Computed values

* CdCa2IBr5 (space group Cm, #8): HSE06+D3(BJ) B_0 19 GPa
* ZnPd4La (space group Cmmm, #65): SCAN electronic density of states near the Fermi level (within about 0.2 eV) 0.345 states/eV per atom